1. Pt7GaGe2Bi2 (space group I4/mmm): r²SCAN Pt 5d partial density of states at the Fermi level per eV per Pt atom 0.40, Ga 4s partial density of states at the Fermi level per eV per Ga atom 0.22, Ga 4p partial density of states at the Fermi level per eV per Ga atom 0.20, Ge 4s partial density of states at the Fermi level per eV per Ge atom 0.056, Ge 4p partial density of states at the Fermi level per eV per Ge atom 0.50, Bi 6s partial density of states at the Fermi level per eV per Bi atom 0.051
2. C10H10Br4Cl2N2O2U (space group P-1): r²SCAN+rVV10 E(VB) − E(VB−1) 0.01 eV
3. Np3UCs4Se8 (space group R-3m): r²SCAN+rVV10 abs(m_spin) on U (SOC) 2.46 μ_B, abs(m_spin) on Np (SOC) 3.62 μ_B, total ms (with SOC) 14.49 μB per formula unit
4. La3YN4 (space group Pm-3m): r²SCAN mean atomic volume 17.7 Å³ per atom